Simulation summary

| compound | symmetry | system | method | E_g (r2SCAN starting point of G0W0) [eV] |
|---|---|---|---|---|
| orthorhombic VO | Pmmn | start: r²SCAN | DFT (r²SCAN) | 1.58 |
| CrRhF6 | R-3 | start: r²SCAN | DFT (r²SCAN) | 1.79 |